Calculated properties

When Bi2 Co1 Hf4(110) [I4/mcm] is calculated with the study of adsorption in HSE06+D4 (starting from r²SCAN's structures), the ΔE_O* (HSE06+D4) is -2.99 eV.
When AuGa [Pnma] is calculated with GGA-PBEsol, the modulus of rigidity is 27 GPa and the Young's modulus (Y) is 75 GPa.
When Mn2 Se6 Ti1 [P3̄m1] is calculated with r²SCAN+rVV10, the bulk elastic modulus is 35 GPa.
When Bi2 Cr1 Ti4 [I4/mcm] is calculated with r²SCAN, the volume is 20.2 Å3/atom.
When Tc2FeRh [I-4m2] is calculated with r²SCAN, the magnetization M is 0.00 μB/atom.
We ran r²SCAN on skutterudite IrAs₃(100) and found that its surface energy per unit area is 1.38 J/m².
When the (11-26) surface of Ba3ZrTi2O9 [P63/mmc] is calculated with r²SCAN, the surface energy per unit area is 1.25 J/m².
We ran HSE06 with spin-orbit coupling where it matters, at 300 K on Cd3 Cu2 P10 [R3m] and found that its hole density-of-states effective mass (HSE06) is 1.45 mₑ.
When the oxygen interstitial in Bi1 In3 S4 [Cc] is calculated with the study of a defect (r²SCAN+rVV10, against HSE06's band edges), the mid-gap defect formation energy in the most favourable chemical-potential limit is 0.54 eV and the interstitial formation energy at mid-gap (elemental reference) is -2.36 eV.
We ran r²SCAN on Ba5 O6 Sr1 [C2/m] and found that its bulk elastic modulus is 78 GPa.
When Cu2 Ge1 Hg1 S2 Te2 [Fmm2] is calculated with the study of doping limits (r²SCAN, against HSE06's band edges), the n-type dopability limit below the conduction-band minimum (CBM) is 0.071 eV and the p-type Fermi-level pinning energy above the valence-band maximum is -0.11 eV.
We ran r²SCAN on Al4 Zn5 [I4/mmm] and found that its modulus of rigidity is 30 GPa and its Young's modulus (Y) is 81 GPa.